First-principles data

compound & space group & theory & electron effective mass m* [m0] \\
\hline
C13H16N2O6S & P1 & r²SCAN+rVV10 & 11.00 \\
Pr(HF)(BF₄)₂F & P2₁/m & r2SCAN & 3.90 \\
CaEuH₂I₂ & P4mm & r²SCAN+rVV10 & 0.52 \\
C₆H₆CdN₄ & P-1 & r²SCAN+rVV10 & 8.60 \\
CaGa₂Br₄ & C2/m & r²SCAN+rVV10 & 0.62 \\
Ce₃AmZr₄O₁₄ & R-3m & r²SCAN+U & 17.00 \\
Sr2Fe3O3Se2 & Pbam & r2SCAN & 15.00 \\
Cs₂Be₂AsP & Cm & r²SCAN+rVV10 & 0.79 \\
TlCrMoF₆ & C2/c & r²SCAN+U & 15.00 \\
Cs₄InCl₅ & I4 & r²SCAN+rVV10 & 0.92 \\
Cs₂Pb(SeO₃)₂ & R-3m & r2SCAN & 0.48 \\
Ba3SrPa2N6 & C2/m & r2SCAN & 0.49 \\
C3H9B3Cl9N3Si3 & R3c & r²SCAN+rVV10 & 0.78 \\
K2NaAgF6 & Fm-3m & r2SCAN & 3.10 \\
FrCoBr₃ & P6₃/mmc & r²SCAN+U+rVV10 & 25.00 \\
Ba2GdGaS5 & P-1 & r²SCAN+rVV10 & 0.64 \\
NbVO4 & C2221 & r²SCAN+U & 0.81 \\
MgNpO₄ & Cmmm & r2SCAN & 4.20 \\
CaIn2Te4 & I-4 & r²SCAN+rVV10 & 0.45 \\
TeSe₂O₆ & R3 & r²SCAN+rVV10 & 0.66 \\
LiScNiPb & F-43m & r2SCAN & 0.95 \\
SrCaI₂Br₂ & C2/m & r²SCAN+rVV10 & 0.78 \\
Cs₃RbTe₂ & P-4m2 & r²SCAN+rVV10 & 0.33 \\
Na2SnS2F2 & C2/m & r2SCAN & 0.98 \\